First-principles data

According to r2SCAN+D3(BJ), orthorhombic BiGaO3(100) (Pnma, #62) (film 8.4 angstroms in thickness) has an ionization energy of 5.79 eV. At the HSE06 level, tetragonal TiCu2Ge (P4/mmm, #123) shows an elastic constant C33 of 160.4 GPa, an elastic constant C44 of 64.96 GPa and a Poisson's ratio (Hill average) of 0.311. At the SevenNet-l3i5+D3(BJ) (machine-learned potential) level, trigonal YCuS2 (P3m1, #156) shows a shear modulus (Hill average) of 23.90 GPa, a Young's modulus (Hill average) of 65.55 GPa, an elastic constant C11 of 131.6 GPa, an elastic constant C12 of 60.76 GPa, an elastic constant C13 of 59.03 GPa and an elastic constant C33 of 143.5 GPa. According to r2SCAN, rhombohedral Au3In3Sn (R-3, #148) has a volume of 24.2 Å³/atom. According to HSE06, triclinic Ga3AlAs2Sb2 (P1, #1) has a theoretical gap between filled and empty levels of 0.092 eV. At the mBEEF level, a neutral ruthenium vacancy defect (site 2 of 2) in tetragonal Nb5Ru3 (P4/mmm, #123) (simulation box of 32 atoms) shows a density of states within about 0.4 eV of the Fermi level of 0.957 states/eV per atom. At the PET-OMat-S (machine-learned potential) level, Cu substituting for Mg (site 4 of 4) in Mg2SeTe (Cm) (1 in 16) shows a substitution energy of 2.33 eV. According to vdW-DF3-opt2, hexagonal Sc6FeSe2(10-10) (P-62m, #189) (film 12.7 angstroms in thickness) has a work function of 3.39 eV. According to PET-MAD-S 1.6 (machine-learned potential), monoclinic CsKZn2SbP (C2/m, #12) has a bulk modulus of 32 GPa. According to r2SCAN+D3(BJ)-ATM, tetragonal Li4IrO4(110) (I4/m, #87) (film 10.1 angstroms in thickness) (remark: not the ground state) has a largest spin moment on one atom of 1.438 μB. At the PBEsol+SOC level, a neutral Mg vacancy in MgPtAs (F-43m) (48-atom cell, from the pure elements) (remark: doubtful: it includes the strain energy of another functional's geometry) shows a defect formation energy of 1.11 eV. According to HSE06, neutral antisite tin on the platinum sublattice in orthorhombic PtSnS (Pca2_1, #29) (24-atom supercell, referenced to the pure elements) (remark: doubtful: it includes the strain energy of another functional's geometry) has a defect formation energy of 2.87 eV. According to HSE06, tetragonal Ta4In(001) (I4/m, #87) (film 5.2 angstroms in thickness) has a theoretical band gap of 0.00 eV. At the HSE06 level, a neutral molybdenum vacancy defect (site 1 of 7) in orthorhombic Ti3Mo13 (Amm2, #38) (32-site supercell, μ_Ti at the Ti-rich limit) (remark: doubtful: it includes the strain energy of another functional's geometry) shows a defect formation energy of 3.88 eV. At the r2SCAN+rVV10 level, a neutral cesium vacancy defect in monoclinic CsKIn2I4 (P2/m, #10) (simulation box of 32 atoms) shows a net spin moment of the cell of 1 μB and a largest spin moment on one atom of 0.355 μB. According to r2SCAN, orthorhombic In2GaP2Sb (Imm2, #44) has a theoretical widest gap near the Fermi level of 0.719 eV and a theoretical gap between filled and empty levels of 0.719 eV. According to HISS, Cu2CdSnTe4 (I-42m) has a theoretical gap between filled and empty levels of 1.149 eV. According to LDA, an antimony-on-phosphorus substitution in tetragonal Cu2PS4 (I-42m, #121) (1 out of 8) (remark: doubtful: it includes the strain energy of another functional's geometry) has a substitution energy of 1.24 eV. At the HSE06 level, a palladium-on-zinc substitution in cubic zinc monoxide (F-43m, #216) (1 out of 16) (remark: doubtful: the cell's symmetry or starting geometry may have kept it from a lower structure) shows a theoretical gap between filled and empty levels of 0.993 eV. According to optPBE-vdW, the (010) surface of Ba2GeNAs (P21/m) (6.3 Å film) has an electron affinity of 2.77 eV. At the MACE-MPA-0 (machine-learned potential) level, Fe6Co (I4/mmm) shows an energy of formation of -0.02 eV/atom. At the r2SCAN+D3(BJ)-ATM level, a germanium-on-arsenic substitution (site 3 of 3) in trigonal Al6P2As3Sb (P3m1, #156) (1 out of 9) shows a substitution energy of 1.87 eV. At the r2SCAN level, the (10-10) surface of TiPd7Cu4 (P-3m1) (11.1 Å film) shows a mean distance to the nearest neighbour of 2.507 Å and a shortest distance between two atoms of 2.446 Å. According to TASK, ilmenite-type magnesium metagermanate(10-11) (R-3, #148) (film 12.3 angstroms in thickness) has an electron affinity of 1.60 eV.